Calculated properties

Calculations on cubic Ir₃CeB (#221) with SevenNet-l3i5 (machine-learned potential) yield a lowest optical phonon at the zone centre (negative if imaginary) of -122.8 cm⁻¹.
With MACE-MPA-0 (machine-learned potential), we obtain for TiWAs (P-62m) a lowest optical phonon at the zone centre (negative if imaginary) of 85.45 cm⁻¹.
Calculations on Rb2AgBr7 (I4/mmm) with PET-MAD-S 1.6 (machine-learned potential) yield a lowest optical phonon at the zone centre (negative if imaginary) of -30.42 cm⁻¹.
Calculations on orthorhombic C₆H₄IN₃ (#43) with r2SCAN+D3(BJ) yield a lowest optical phonon at the zone centre (negative if imaginary) of 19.54 cm⁻¹, a mean electronic relative permittivity of 3.272 and a long-wavelength refractive index (mean over directions) of 1.809.
Calculations on tetragonal NiPt₂Ta (#119) with EAM (force field) yield a lowest optical phonon at the zone centre (negative if imaginary) of 97.32 cm⁻¹.
With PET-OMAD-S (machine-learned potential), we obtain for cubic AlRh₂Nb (#225) a lowest optical phonon at the zone centre (negative if imaginary) of 81.48 cm⁻¹.
Calculations on AgCu5 (R32) with PBEsol yield a lowest optical phonon at the zone centre (negative if imaginary) of 92.18 cm⁻¹.
Calculations on cubic MgCu₃ (#221) with optB86b-vdW yield a lowest optical phonon at the zone centre (negative if imaginary) of 147.8 cm⁻¹.
Calculations on tetragonal In₃LiSb₂Te₂ (#115) with PET-MAD-S 1.6 (machine-learned potential) yield a lowest optical phonon at the zone centre (negative if imaginary) of 37.85 cm⁻¹.
With PBEsol, we obtain for RbPbAs (P63mc) a lowest optical phonon at the zone centre (negative if imaginary) of 25.81 cm⁻¹.
With PET-OMat-S (machine-learned potential), we obtain for Sr2LiAgIn4Si2 (Amm2) a lowest optical phonon at the zone centre (negative if imaginary) of 54.44 cm⁻¹.
Calculations on ScGaN2 (P3m1) (at 6 GPa) with PBEsol yield a lowest optical phonon at the zone centre (negative if imaginary) of 146.8 cm⁻¹, a mean electronic relative permittivity of 6.538, a long-wavelength refractive index (mean over directions) of 2.557 and a birefringence (extraordinary less ordinary index) of -0.031.
With HSEsol, we obtain for PbZn2O3 (Immm) a lowest optical phonon at the zone centre (negative if imaginary) of -163.9 cm⁻¹.
Calculations on monoclinic BAl₃As₂P₂ (#6) with PBEsol yield a lowest optical phonon at the zone centre (negative if imaginary) of 76.32 cm⁻¹.
With PET-OMAD-S (machine-learned potential), we obtain for orthorhombic HgBa₂P₂ (#36) a lowest optical phonon at the zone centre (negative if imaginary) of 36.48 cm⁻¹.
Calculations on cubic TaBiMgBaO₆ (#216) with MACE-MPA-0 (machine-learned potential) yield a lowest optical phonon at the zone centre (negative if imaginary) of -241.6 cm⁻¹.
Calculations on tetragonal TlNa₂SbO₄ (#121) with SevenNet-l3i5 (machine-learned potential) yield a lowest optical phonon at the zone centre (negative if imaginary) of 51.56 cm⁻¹.
Calculations on orthorhombic ordered In₀.₂₅Al₀.₇₅P (#38) (-1% (100) biaxial strain) with PBEsol yield a lowest optical phonon at the zone centre (negative if imaginary) of 62.61 cm⁻¹, a mean electronic relative permittivity of 8.886 and a long-wavelength refractive index (mean over directions) of 2.981.
Calculations on tetragonal WZr₄C₄ (#87) with PET-OMat-S (machine-learned potential) yield a lowest optical phonon at the zone centre (negative if imaginary) of 138.6 cm⁻¹.
With MACE-MPA-0 (machine-learned potential), we obtain for monoclinic Ag₆Au₂V (#12) (remark: not the ground state) a lowest optical phonon at the zone centre (negative if imaginary) of 61.55 cm⁻¹.
With PET-MAD-S 1.6 (machine-learned potential), we obtain for tetragonal In₂CaPo₄ (#97) a lowest optical phonon at the zone centre (negative if imaginary) of 20.00 cm⁻¹.
Calculations on tetragonal NiRuScGe₂ (#119) with SevenNet-0 (machine-learned potential) yield a lowest optical phonon at the zone centre (negative if imaginary) of 59.97 cm⁻¹.
With r2SCAN, we obtain for Ge7Si (P-4m2) a lowest optical phonon at the zone centre (negative if imaginary) of 80.44 cm⁻¹.
With SevenNet-0 (machine-learned potential), we obtain for orthorhombic CrMo₆Ti (#65) a lowest optical phonon at the zone centre (negative if imaginary) of 94.70 cm⁻¹.